Q: What does rev-vdW-DF2//r2SCAN+rVV10 give for the reaction [C2H5S2]* + HfCl4 → Cl* + [C2H5S2]HfCl3 at a full inhibitor layer of 1,2-ethanedithiol (bound by ethanedithiol + OH* → C2H5S2* + H2O; 3.3 per nm²) on OH-terminated amorphous HfO2 (6.7 OH nm⁻²) (in-plane cell area 1.19 nm²) (remark: not checked against measurements; one patch of a glass that a learned potential made; the separated products may be too high)?
A: The energy of the separated products relative to the separated reactants is -0.01 eV.